Computed values

- MnAl (Pm-3m), Au substituting for Mn, 1 in 16: WC (remark: doubtful: the result may owe much to the strain of another method's geometry) net magnetic moment of the simulation cell (spin only) 39.07 μ_B, maximum local spin moment 2.734 μ_B
- Pb3SnS4 (Amm2, No. 38), neutral antisite Sn on the S sublattice (next to 3 Pb and 2 Sn), periodic cell with 24 atoms: r²SCAN+rVV10 net magnetic moment of the simulation cell (spin only) 1.925 μ_B, maximum local spin moment 0.341 μ_B
- Ru3Sn7 (Im-3m), Fe substituting for Sn (7-fold site), 1 in 28: HSE12s (remark: doubtful) net magnetic moment of the simulation cell (spin only) 4 μ_B
- PtCl2Br2 (P-1), S substituting for Br, 1 in 14: rVV10 net magnetic moment of the simulation cell (spin only) 1 μ_B, maximum local spin moment 0.490 μ_B